## hexagonal RbLuTe2 (P63/mmc)
rSCAN results
calculated band gap: 1.75 eV

## NbPd (Pmma), on the lattice of VPd
rev-vdW-DF2 results
calculated band gap: 0.00 eV

## Ga2SSe2 (Imm2), -1% biaxial strain in the (001) plane
LDA results
calculated band gap: 1.16 eV

## trigonal Ga6P4AsSb (P3m1)
LDA results
calculated band gap: 0.00 eV